First-principles data

Within hybrid DFT (HSE06), a (100) film of IrCu (about 11 Å thick ({111} on the underlying cubic axes), with Al for the outermost Cu) is found to have an electronic DOS in a window of about ±0.2 eV centered on the Fermi energy of 0.551 states/eV per atom.